DFT results

- non-crystalline In–Ga–Zn oxide with [In]:[Ga]:[Zn] = 3:2:1, In atom (bonded to 5 O; to 6 O without the defect; 3.81 Å from the defect) at interstitial H (charge -1; as a hydroxyl; nearest metals Ga at 2.3 Å, Zn at 2.6 Å, In at 2.7 Å, Ga at 2.7 Å and Ga at 3.0 Å): HSE06 on r2SCAN geometries (remark: such values missed their lab check, which had only other elements; a learned potential made the glass; it may ionize in a larger cell; metals trap two of the electrons, and in HSE06 such forms are almost never as stable as charge +1) quadrupole coupling constant C_Q of ¹¹⁵In 137 MHz
- amorphous Al2O3 with 7.2 OH per nm², C atom (bonded to N and 3 C) of intact adsorbed Ta(NtBu)(NEt2)3, coverage 0.45 per nm²: r2SCAN ΔSCF on r2SCAN+rVV10 geometries (remark: its lab check passed, but had no case like this; one small patch, and a learned potential made the glass; the surface is metastable, as it has a lower form; at best metastable, as a reacted form is lower) BE(C 1s) relative to E_vac of the surface prior to adsorption (single-line experimental calibration) 290.31 eV
- a-InGaO (In:Ga = 1:5), O atom (bonded to 3 Ga; 3.18 Å from the defect) at an O vacancy (charge +2; the missing O was bonded to 3 Ga; nearest metals Ga at 1.6 Å, Ga at 2.4 Å, Ga at 3.1 Å, In at 3.3 Å and Ga at 3.6 Å): HSE06 on r2SCAN geometries (remark: such values missed their lab check; a learned potential made the glass; includes a lasting rearrangement of the glass) ¹⁷O QCC (C_Q) 5.75 MHz
- a-GaZnO (Ga:Zn = 2:1), O atom (bonded to 2 Ga and 1 Zn; 1.87 Å from the defect) at interstitial H (charge -1; as a hydroxyl; nearest metals Ga at 2.4 Å, Zn at 2.5 Å, Zn at 2.6 Å, Zn at 2.6 Å and Ga at 2.7 Å): r²SCAN (remark: such values missed their lab check; a learned potential made the glass; metals trap two of the electrons; includes a lasting rearrangement of the glass) ¹⁷O QCC (C_Q) 5.14 MHz, quadrupole asymmetry parameter η 0.20
- zinc-blende GaP (No. 216), substitutional Pt on the Ga site (PtGa), charge -2, spin 1/2, about Cs symmetry, nucleus: P with 4 Ga at 2.35 to 2.38 Å, 5.87 Å from the atom with the most spin, mean of 4 alike: HSE (remark: the isotropic part lacks core polarization) smallest-magnitude principal value of the ³¹P hyperfine tensor 42.5 MHz, ³¹P hyperfine parameter Ayy (principal value of intermediate magnitude) 43.2 MHz, largest-magnitude principal value of the ³¹P hyperfine tensor 65.2 MHz
- HfSi2 (Cmcm), free-standing 2.43 nm thick (010) film, 16 atomic layers, both faces Si-terminated and cut 2.10 Å above the next Hf layer: PBEsol on rescaled r2SCAN geometries density of states at the Fermi level 0.291 states/(eV atom)
- In-doped wurtzite ZnO with In on 8.33% of cation sites and charge-compensating vacancies on 4.17% of cation sites, stress-free, one quasi-random Zn42In4O48 cell: r2SCAN+rVV10 (remark: this method missed its lab check) high-frequency dielectric constant perpendicular to the c axis 4.45, ε∞ (E ∥ c) 4.48
- gas-phase dissociation SeMe(tBu)⁺ → SeMe + tBu⁺: ωB97M-V//ωB97X-D3(BJ) (remark: not checked against measurements) E_diss at 0 K 1.12 eV
- an extra Zn atom in amorphous Zr2Al2O7, charge 0, mean over cells' lowest sites: r²SCAN (remark: this method missed its lab check; a learned potential made the glass; charge or spin leaves the guest in some cells) nearest-neighbor distance of Zn 1.95 Å
- α-cristobalite SiO₂(101) with 4.9 F per nm², further modified by adding HF (4.9 per nm²), recoil ejection of HF from the surface, kick along the outward normal to the group HF as a whole, which has no covalent bonds to the surface and whose F lies 1.21 Å below the highest atom, 1.63 nm² cell at 0 K: r2SCAN+rVV10 on r2SCAN geometries (remark: not checked against measurements) frozen-geometry removal energy E_rem of neutral HF 1.20 eV
- first transition state in the aqueous cleavage of the Si-O bond of Si(OH)3-OH by water, 2 further explicit waters, in pure water, associative path; at this point: Si-O forms and 2 H transfers: ωB97M-V/SMD//B3LYP-D4 Si–O(leaving group) Wiberg bond index 0.60, intrinsic atomic orbital (IAO) charge on the Si center 1.87 e, IAO-derived partial atomic charge on the O being displaced -0.86 e, Wiberg bond order (WBO) of the forming silicon–oxygen bond 0.52
- bixbyite In₂O₃(111) ALD starting surface with 3.4 bridging hydroxyls (OH) per nm², reaction O-Ga(NMe2)2* + H2O → O-Ga(NMe2)(OH)* + HNMe2 (co-reactant's ligand exchange; following O-H* + Ga(NMe2)3 → O-Ga(NMe2)2* + HNMe2; the grafted Ga is bonded to two O of the surface), 1.78 nm² cell: RPBE//r2SCAN+rVV10 (remark: not checked against measurements) E_ads before reaction (negative = bound) -0.59 eV, reaction energy with both reactants and products at infinite separation -0.46 eV, E(separated products, best site found) − E(separated reactants) -0.46 eV, reaction energy to the adsorbed product state, referenced to the separated reactants, before desorption -0.19 eV, energy required to desorb the gaseous product -0.28 eV
- gas-phase conversion of W(OH)₂Cl₄ to W(OH)₃Cl₃ via protonolysis by H₂O with release of HCl: PBE0-D3(BJ)//ωB97X-D3(BJ) (remark: the same calculation in ωB97M-V missed its lab check on transition metals' reaction enthalpies) 298 K reaction enthalpy -3.8 kJ mol⁻¹
- isolated Ru adatom on Hf(0001) at an A step (square microfacet): transition-state theory on PBEsol (remark: the same calculation in r2SCAN+rVV10 missed its lab check on barriers; the prefactor is assumed, and may be tenfold off) hop-over (roll-over) step-descent rate per path at 25 °C 3700 s⁻¹, hop-over (roll-over) step-descent rate per path at 100 °C 230000 s⁻¹, hop-over (roll-over) step-descent rate per path at 250 °C 2.6e+07 s⁻¹, hop-over (roll-over) step-descent rate per path at 400 °C 3.5e+08 s⁻¹
- hydroxylated monoclinic ZrO2(001), with 7.5 bridging OH per nm², band of the O-H stretch of hydrogen-bonded OH bonded to two Zr (one mode per cell) at the reacting site after the step O-H* + HfCl4 → O-HfCl3* + HCl, 1.1 nm² cell: r2SCAN+rVV10 (remark: the product may have lower forms) average bond length for the stretching mode 0.990 Å, Cartesian spring constant between the bonded atoms along the internuclear axis 36.6 eV/Å², H···O hydrogen bond distance 1.81 Å
- W(110) (clean surface), C atom (in C5H7CuO2; bonded to H and 2 C, and to 2 W of the surface) of the adsorbed product of the step Cu(acac)2 → Cu(acac)* + acac*, coverage 0.88 per nm²: r2SCAN ΔSCF on r2SCAN+rVV10 geometries (remark: its lab check passed, but had no case like this; the product may have lower forms) C 1s binding energy (referenced to the Fermi level, calibrated to one measured line) 284.40 eV